Computed values

reaction TiCpCl* → TiCl* + (Cp)* on Si-terminated C49-TiSi2(021) (axes a < c < b); harmonic transition-state theory on rev-vdW-DF2 (remark: this method missed its lab check on barriers; the barrier may be far too high, as the path may not begin at the reactant's lowest pose; DFT didn't follow the whole path); 300 °C reverse rate constant per site at unit coverages, log10(k/s⁻¹) 9.5
SiH₄* → SiH₃* + H* on Mo(110) precovered with 1.7 (CH₃)₃CN/nm², 1.75 nm² of surface per periodic cell; harmonic transition-state theory on rev-vdW-DF2 (remark: this method missed its lab check on clean surfaces' barriers; an adsorbed state may be short-lived; no saddle was found on the path); 300 °C reverse rate constant per site at unit coverages, log10(k/s⁻¹) 9.8
elementary step Mo(HI)NI* → MoNI* + HI* on the Mo/N termination of β-Mo₂N(001); harmonic transition-state theory on r2SCAN+rVV10//rev-vdW-DF2 (remark: the same calculation in rev-vdW-DF2 missed its lab check on barriers; no saddle, and the path may rise further; a reactant or product has no intact minimum); 300 °C reverse rate constant per site at unit coverages, log10(k/s⁻¹) 8.8
reaction HCl* → Cl* + H* on Al-terminated θ-CuAl2(001) precovered with 5.5 Cl per nm², 1.46 nm² of surface per periodic cell; harmonic transition-state theory on rev-vdW-DF2 (remark: this method missed its lab check on clean surfaces' barriers); 300 °C reverse rate constant per site at unit coverages, log10(k/s⁻¹) 3.0
dissociation of adsorbed SiCl₂I₂ into SiClI₂* and Cl* on Si-terminated TaSi₂(101̄2); harmonic transition-state theory on RPBE//rev-vdW-DF2; 300 °C reverse rate constant per site at unit coverages, log10(k/s⁻¹) -0.6; log10 of the reactive sticking coefficient at 300 °C -13.2
I atom transfer from adsorbed SiFI₃ to the Si-terminated (112) surface of tetragonal MoSi₂, leaving SiFI₂*; harmonic transition-state theory on rev-vdW-DF2 (remark: this method missed its lab check on barriers); 300 °C reverse rate constant per site at unit coverages, log10(k/s⁻¹) 8.6; log10 of the reactive sticking coefficient at 300 °C 0.0
dissociation of adsorbed SiI₂ into adsorbed SiI and I on the Ni/Si-terminated NiSi(111) surface; harmonic transition-state theory on r2SCAN+rVV10//rev-vdW-DF2 (remark: the same calculation in rev-vdW-DF2 missed its lab check on barriers; the saddle has no imaginary mode on a rigid slab; the surface itself rearranges; the barrier may be too low, as DFT didn't follow the whole path); 300 °C reverse rate constant per site at unit coverages, log10(k/s⁻¹) 4.7; log10 of the reactive sticking coefficient at 300 °C 0.0
reaction Co(CH₃CH(CH₃)NCHCHNC(CH₃)CH₃)* → Co* + CH₃CH(CH₃)NCHCHNC(CH₃)CH₃* on Al/Co-terminated CoAl(110); harmonic transition-state theory on r2SCAN+rVV10//rev-vdW-DF2 (remark: the same calculation in rev-vdW-DF2 missed its lab check on barriers; the energy of spin polarization is rev-vdW-DF2's; the program warned about an electronic state; the saddle has no imaginary mode on a rigid slab; may be too high, as its change with spin is borrowed; the slab's lower magnetic state isn't used); 300 °C reverse rate constant per site at unit coverages, log10(k/s⁻¹) 2.2
reaction Rh(cyclo[CH2CHCHCHCHCH])(EtCp)* → Rh(EtCp)* + cyclo[CH2CHCHCHCHCH]* on Rh(211); harmonic transition-state theory on optB88-vdW//rev-vdW-DF2 (remark: the same calculation in rev-vdW-DF2 missed its lab check on barriers); 300 °C reverse rate constant per site at unit coverages, log10(k/s⁻¹) 6.6
the reaction NH3* + I* → NH2* + HI* on N/Ti-terminated TiN(100); harmonic transition-state theory on optB88-vdW//rev-vdW-DF2 (remark: the same calculation in rev-vdW-DF2 missed its lab check on barriers); 300 °C reverse rate constant per site at unit coverages, log10(k/s⁻¹) 12.7
splitting of surface-bound SiCl₃N(C(CH₃)(NCH₃))(CH₃) into surface-bound SiCl₂N(C(CH₃)(NCH₃))(CH₃) and one chlorine adatom on the CoSi(100) face terminated by both cobalt and silicon; harmonic transition-state theory on r2SCAN+rVV10//rev-vdW-DF2 (remark: the same calculation in rev-vdW-DF2 missed its lab check on barriers; DFT didn't follow the whole path; the slab's lower magnetic state isn't used); 300 °C reverse rate constant per site at unit coverages, log10(k/s⁻¹) -5.1; log10 of the reactive sticking coefficient at 300 °C 0.0
splitting of an adsorbed Si₂ molecule into 2 Si adatoms on Ir(111); harmonic transition-state theory on rev-vdW-DF2 (remark: this method missed its lab check on barriers; an earlier saddle may be higher; a reactant or product has no intact minimum); 300 °C reverse rate constant per site at unit coverages, log10(k/s⁻¹) 9.9
elementary step OH* → H* + O* on the Si-terminated (011) facet of PtSi (indexed in the cell with b < a < c); harmonic transition-state theory on rev-vdW-DF2 (remark: this method missed its lab check on barriers; the surface itself rearranges); 300 °C reverse rate constant per site at unit coverages, log10(k/s⁻¹) 3.7
the reaction Zn(Me-amd)(C2H5)* → Zn(Me-amd)* + C2H5* on Cu(111), Me-amd: N,N'-dimethylacetamidinate; harmonic transition-state theory on rev-vdW-DF2 (remark: this method missed its lab check on barriers; only an estimate, as no saddle converged; a reactant or product has no intact minimum); 300 °C reverse rate constant per site at unit coverages, log10(k/s⁻¹) 9.4
the reaction CH3NH2* → CH2NH2* + H* on Si-terminated NbSi2(10-12); harmonic transition-state theory on rev-vdW-DF2 (remark: this method missed its lab check on barriers); 300 °C reverse rate constant per site at unit coverages, log10(k/s⁻¹) -0.7; log10 of the reactive sticking coefficient at 300 °C -6.2
the reaction Ti(C2H5)(CH3)Cl2* + H* → Ti(CH3)Cl2* + C2H6* on Al-terminated Al3Ti(110); harmonic transition-state theory on r2SCAN+rVV10//rev-vdW-DF2 (remark: the same calculation in rev-vdW-DF2 missed its lab check on barriers; may include the slab's own magnetism); 300 °C reverse rate constant per site at unit coverages, log10(k/s⁻¹) 0.7